Computed values

MgLa2NbO6 (R-3), (11-20) surface, 11.4 Å film
functional: r2SCAN
E_vac − E_CBM: 2.88 eV

Ge2Si (No. 141), (101) slab, slab thickness 7.7 Å, H-passivated
functional: AM05
E_vac − E_CBM: 3.02 eV

LiScSi2O6 pyroxene (No. 15), (001) slab, 10.1 Å thick
functional: HISS
E_vac − E_CBM: 1.93 eV

β-CsBiS2, (001) slab, 7.2 Å thick
functional: r2SCAN
E_vac − E_CBM: 2.33 eV